| Crystal | System | Theory | Remark | Result |
|---|---|---|---|---|
| vapor-phase protolysis RuOF4 + (CH3)3CNH2 -> RuO((CH3)3CNH)F3 + HF | - | ωB97M-V//ωB97X-D3(BJ) | this method missed its lab check on transition metals' reaction enthalpies | reaction enthalpy ΔHr (298 K) -99.8 kJ/mol; molar Gibbs energy change on reaction at 100 °C and a pressure of 1 bar -89.9 kJ/mol; molar Gibbs energy change on reaction at 200 °C and a pressure of 1 bar -86.9 kJ/mol; molar Gibbs energy change on reaction at 300 °C and a pressure of 1 bar -84.0 kJ/mol; molar Gibbs energy change on reaction at 400 °C and a pressure of 1 bar -81.2 kJ/mol |
| metathesis reaction Ta(CH3)F4 + Al(CH3)3 → Ta(CH3)2F3 + Al(CH3)2F in the gas phase | - | r2SCAN-D4//ωB97X-D3(BJ) | not checked against measurements | reaction enthalpy ΔHr (298 K) -17.6 kJ/mol |
| the gas-phase insertion RuCl4 + SiH2 → Ru(SiH2Cl)Cl3 | - | r2SCAN-D4//ωB97X-D3(BJ) | the same calculation in ωB97M-V missed its lab check on transition metals' reaction enthalpies; a ground state's spin is unsure | reaction enthalpy ΔHr (298 K) -379.9 kJ/mol |
| gas-phase reaction of SiH2I2 and Si(CH3)3(N(CH3)2) yielding SiHI2N(CH3)2 and SiH(CH3)3 | - | r2SCAN-D4//ωB97X-D3(BJ) | not checked against measurements | reaction enthalpy ΔHr (298 K) -16.7 kJ/mol |
| metathesis reaction GeH2(CH2CH3)2 + Zn(C2H5)2 → GeH(CH2CH3)3 + ZnH(C2H5) in the gas phase | - | CCSD(T)//ωB97X-D3(BJ) | not checked against measurements | reaction enthalpy ΔHr (298 K) -9.4 kJ/mol |
| the gas-phase ligand exchange VCl4 + SiH(CH3)3 → VHCl3 + SiCl(CH3)3 | - | ωB97M-V//ωB97X-D3(BJ) | not checked against measurements | reaction enthalpy ΔHr (298 K) 4.5 kJ/mol; molar Gibbs energy change on reaction at 100 °C and a pressure of 1 bar -5.8 kJ/mol; molar Gibbs energy change on reaction at 200 °C and a pressure of 1 bar -8.7 kJ/mol; molar Gibbs energy change on reaction at 300 °C and a pressure of 1 bar -11.6 kJ/mol; molar Gibbs energy change on reaction at 400 °C and a pressure of 1 bar -14.6 kJ/mol |
| protonolysis reaction Nb(CH3)3Cl2(g) + HCOOH(g) → Nb(HCOO)(CH3)3Cl(g) + HCl(g) | - | ωB97M-V//ωB97X-D3(BJ) | this method missed its lab check on transition metals' reaction enthalpies | reaction enthalpy ΔHr (298 K) 10.9 kJ/mol; molar Gibbs energy change on reaction at 100 °C and a pressure of 1 bar 22.9 kJ/mol; molar Gibbs energy change on reaction at 200 °C and a pressure of 1 bar 25.1 kJ/mol; molar Gibbs energy change on reaction at 300 °C and a pressure of 1 bar 26.9 kJ/mol; molar Gibbs energy change on reaction at 400 °C and a pressure of 1 bar 28.4 kJ/mol |
| Ir(CH2CHCH2)(CO)3 + SiH3N(CH3)2 → Ir(N(CH3)2)(CO)3 + SiH3CH2CHCH2 (ligand exchange, gas phase) | - | ωB97M-V//ωB97X-D3(BJ) | not checked against measurements | reaction enthalpy ΔHr (298 K) 93.6 kJ/mol; molar Gibbs energy change on reaction at 100 °C and a pressure of 1 bar 87.7 kJ/mol; molar Gibbs energy change on reaction at 200 °C and a pressure of 1 bar 86.3 kJ/mol; molar Gibbs energy change on reaction at 300 °C and a pressure of 1 bar 85.0 kJ/mol; molar Gibbs energy change on reaction at 400 °C and a pressure of 1 bar 83.7 kJ/mol |
| gas-phase oxidative addition Ir(EtCp)(CO) + SiH4 → IrH(EtCp)(SiH3)(CO) | - | PBE0-D3(BJ)//ωB97X-D3(BJ) | the same calculation in ωB97M-V missed its lab check on transition metals' reaction enthalpies; strong spin-orbit coupling is left out | reaction enthalpy ΔHr (298 K) -296.8 kJ/mol |
| gas-phase reaction CH3CH2N(CH3)CH3 → CH3CH2NCH3 + CH3 | - | rev-vdW-DF2//PBE0-D3(BJ) | not checked against measurements | heat of reaction, ΔH, at 298 K 317.9 kJ/mol |
| gas-phase reaction HfI4 + cyclo[OSiH2OSiH2OSiH2OSiH2] → Hf(OSiH2OSiH2OSiH2OSiH2I)I3 | second reactant: a molecular model of a siloxane ring of four Si; surface modeled: silica | PW6B95-D3(BJ)//ωB97X-D3(BJ) | not checked against measurements; the new group bends back onto the metal, which a surface may not allow | reaction enthalpy ΔHr (298 K) -33.2 kJ/mol |
| gas-phase ligand exchange Ta((CH3)3CN)(N(CH3)2)3 + SiH(CH3)3 → TaH((CH3)3CN)(N(CH3)2)2 + Si(CH3)3(N(CH3)2) | - | PW6B95-D3(BJ)//ωB97X-D3(BJ) | not checked against measurements | reaction enthalpy ΔHr (298 K) 39.8 kJ/mol |
| metathesis reaction MoBr4 + SiCl4 → MoBr3Cl + SiBrCl3 in the gas phase | - | PBE0-D3(BJ)//ωB97X-D3(BJ) | not checked against measurements | reaction enthalpy ΔHr (298 K) 13.7 kJ/mol |
| gas-phase abstraction MoH2(EtCp)2 + H → MoH2(cyclo[C(CHCH3)CHCHCHCH])(EtCp) + H2 | - | PBE0-D3(BJ)//ωB97X-D3(BJ) | the same calculation in ωB97M-V missed its lab check on transition metals' reaction enthalpies | reaction enthalpy ΔHr (298 K) -59.4 kJ/mol |
| abstraction reaction Zn(C2H5)2 + O → Zn(CH3CH)(C2H5) + OH in the gas phase | - | PW6B95-D3(BJ)//ωB97X-D3(BJ) | - | reaction enthalpy ΔHr (298 K) -32.5 kJ/mol |
| gas-phase ligand exchange Nb((CH3)3CN)(N(CH3)2)3 + BCl3 → Nb((CH3)3CN)(N(CH3)2)2Cl + BCl2N(CH3)2 | - | r2SCAN-D4//ωB97X-D3(BJ) | not checked against measurements | reaction enthalpy ΔHr (298 K) -165.2 kJ/mol |
| the gas-phase ligand exchange BH(CH3)2 + SiH4 → BH2CH3 + SiH3CH3 | - | PW6B95-D3(BJ)//ωB97X-D3(BJ) | not checked against measurements | reaction enthalpy ΔHr (298 K) 15.2 kJ/mol |
| metathesis reaction GeH4 + AlI3 → GeH3I + AlHI2 in the gas phase | - | PBE0-D3(BJ)//ωB97X-D3(BJ) | not checked against measurements | reaction enthalpy ΔHr (298 K) 63.9 kJ/mol |
| the gas-phase silylation Mo(CH2CHCH2)4 + Si2H6 → Mo(CH2CHCH2)3(SiH3) + SiH3CH2CHCH2 | - | PBE0-D3(BJ)//ωB97X-D3(BJ) | not checked against measurements | reaction enthalpy ΔHr (298 K) 0.4 kJ/mol |
| vapor-phase conversion of Co(CH2CHCH2)(CO)2 into CoH(CH2CHCH2)(NH2)(CO)2 via NH3 oxidative addition | - | PBE0-D3(BJ)//ωB97X-D3(BJ) | the same calculation in ωB97M-V missed its lab check on transition metals' reaction enthalpies; a species has a lower, rearranged form; the path may end in a higher isomer of the product | reaction enthalpy ΔHr (298 K) 104.8 kJ/mol |
| protonolysis reaction SiF4(g) + CH3CH2OH(g) → SiF3OCH2CH3(g) + HF(g) | - | PBE0-D3(BJ)//ωB97X-D3(BJ) | - | reaction enthalpy ΔHr (298 K) 23.7 kJ/mol |
| gas-phase oxidative addition Ir(C2H4)Cp + N2H4 → Ir(C2H4)(NH2)2Cp | - | ωB97M-V//ωB97X-D3(BJ) | this method missed its lab check on transition metals' reaction enthalpies | reaction enthalpy ΔHr (298 K) -159.8 kJ/mol; molar Gibbs energy change on reaction at 100 °C and a pressure of 1 bar -93.5 kJ/mol; molar Gibbs energy change on reaction at 200 °C and a pressure of 1 bar -76.2 kJ/mol; molar Gibbs energy change on reaction at 300 °C and a pressure of 1 bar -59.3 kJ/mol; molar Gibbs energy change on reaction at 400 °C and a pressure of 1 bar -42.7 kJ/mol |
| protonolysis reaction CrO2Cl2(g) + CH3OH(g) → CrO2(CH3O)Cl(g) + HCl(g) | - | PW6B95-D3(BJ)//ωB97X-D3(BJ) | the same calculation in ωB97M-V missed its lab check on transition metals' reaction enthalpies | reaction enthalpy ΔHr (298 K) -4.5 kJ/mol |
| the gas-phase protolysis Nb(CH3)3Cl2 + CH3OH → Nb(CH3O)(CH3)3Cl + HCl | - | CCSD(T)//ωB97X-D3(BJ) | the same calculation in ωB97M-V missed its lab check on transition metals' reaction enthalpies | reaction enthalpy ΔHr (298 K) -17.8 kJ/mol |
| gas-phase formation of Co(SiCl3)(CO)3 and SiCl3CH2CHCH2 from Co(CH2CHCH2)(CO)3 and Si2Cl6 by silylation | - | r2SCAN-D4//ωB97X-D3(BJ) | not checked against measurements; an atom bridges the metal and another atom in the product | reaction enthalpy ΔHr (298 K) 7.5 kJ/mol |
| metathesis reaction Al(CH3)2Cl + BBr3 → Al(CH3)BrCl + BBr2CH3 in the gas phase | - | r2SCAN-D4//ωB97X-D3(BJ) | not checked against measurements | reaction enthalpy ΔHr (298 K) -106.3 kJ/mol |
| gas-phase reaction of BCl3 and Si(CH3)3(N(CH3)2) yielding BCl2N(CH3)2 and SiCl(CH3)3 | - | ωB97M-V//ωB97X-D3(BJ) | not checked against measurements | reaction enthalpy ΔHr (298 K) -123.1 kJ/mol; molar Gibbs energy change on reaction at 100 °C and a pressure of 1 bar -121.6 kJ/mol; molar Gibbs energy change on reaction at 200 °C and a pressure of 1 bar -121.5 kJ/mol; molar Gibbs energy change on reaction at 300 °C and a pressure of 1 bar -121.4 kJ/mol; molar Gibbs energy change on reaction at 400 °C and a pressure of 1 bar -121.4 kJ/mol |
| the gas-phase abstraction Ir(EtCp)(CO)2 + OH → Ir(cyclo[C(CH2CH2)CHCHCHCH])(CO)2 + H2O | - | ωB97M-V//ωB97X-D3(BJ) | this method missed its lab check on transition metals' reaction enthalpies | reaction enthalpy ΔHr (298 K) -65.9 kJ/mol; molar Gibbs energy change on reaction at 100 °C and a pressure of 1 bar -71.1 kJ/mol; molar Gibbs energy change on reaction at 200 °C and a pressure of 1 bar -72.8 kJ/mol; molar Gibbs energy change on reaction at 300 °C and a pressure of 1 bar -74.6 kJ/mol; molar Gibbs energy change on reaction at 400 °C and a pressure of 1 bar -76.5 kJ/mol |
| abstraction reaction Hf(CH3O)4 + F → Hf(CH3O)3(HCHO) + HF in the gas phase | - | r2SCAN-D4//ωB97X-D3(BJ) | the same calculation in ωB97M-V missed its lab check on transition metals' reaction enthalpies | reaction enthalpy ΔHr (298 K) -182.4 kJ/mol |
| protonolysis reaction Ti(CH3)Cl3(g) + CH3OH(g) → Ti(CH3O)Cl3(g) + CH4(g) | - | r2SCAN-D4//ωB97X-D3(BJ) | the same calculation in ωB97M-V missed its lab check on transition metals' reaction enthalpies | reaction enthalpy ΔHr (298 K) -185.3 kJ/mol |
| Al(CH3)2Cl + (CH3)3CNH2 → Al((CH3)3CNH)(CH3)Cl + CH4 (protonolysis, gas phase) | - | CCSD(T)//ωB97X-D3(BJ) | - | reaction enthalpy ΔHr (298 K) -96.7 kJ/mol |
| protonolysis reaction Pt(OH)F5(g) + H2O(g) → Pt(OH)2F4(g) + HF(g) | - | ωB97M-V//ωB97X-D3(BJ) | this method missed its lab check on transition metals' reaction enthalpies; strong spin-orbit coupling is left out | reaction enthalpy ΔHr (298 K) -68.8 kJ/mol; molar Gibbs energy change on reaction at 100 °C and a pressure of 1 bar -61.5 kJ/mol; molar Gibbs energy change on reaction at 200 °C and a pressure of 1 bar -59.7 kJ/mol; molar Gibbs energy change on reaction at 300 °C and a pressure of 1 bar -58.0 kJ/mol; molar Gibbs energy change on reaction at 400 °C and a pressure of 1 bar -56.3 kJ/mol |